AB-type Rh-on-Rh(211) thermal ALD (A = Rh(acac)3, B = H2O), doses: 10 Pa for 2 s then 100 Pa for 10 s, with 5 s purges, acac: acetylacetonate; a mean-field microkinetic model on rev-vdW-DF2 (worse than guessing on published processes) (remark: this model missed its lab check; every site acts as a step edge in the model; the model has no sink for the precursor's carbon, so any that stays limits growth; saturation is unsure, as dense layers rebuild the surface; the precursor may go on decomposing, so the real window may end far lower; the film may be impure); minimum ALD-window substrate temperature (50–400 °C scanned): 125 °C
thermal (plasma-free) ALD of Ru on Ru(0001), Ru(PF3)5 + O2 chemistry, doses: 10 Pa for 2 s then 100 Pa for 10 s, with 5 s purges; a mean-field microkinetic model on r²SCAN+rVV10//rev-vdW-DF2 (worse than guessing on published processes) (remark: this model missed its lab check); minimum ALD-window substrate temperature (50–400 °C scanned): 325 °C; top of the ALD temperature window over a 50 to 400 °C sweep: 400 °C